{"compound": "crystalline ScTaN2 on amorphous HfO2", "method": "r2SCAN with HSE06 band edges", "remark": "a learned potential made the glass; doubtful", "hole barrier [eV]": 4.472}
{"compound": "crystalline WYC2 on top of a-HfO2, interfacial oxygen 4.5 nm⁻²", "method": "r2SCAN with HSE06 band edges", "remark": "a learned potential made the glass; doubtful", "hole barrier [eV]": 4.265}